DFT results

At the r2SCAN+rVV10//rev-vdW-DF2 level, the Si2/Mo(321) adsorption system (remark: the same calculation in rev-vdW-DF2 missed its lab check; an adsorbate's atoms are at most weakly bonded to each other) shows a reaction energy of formation from gaseous SiH4 and gaseous H2 of -3.65 eV.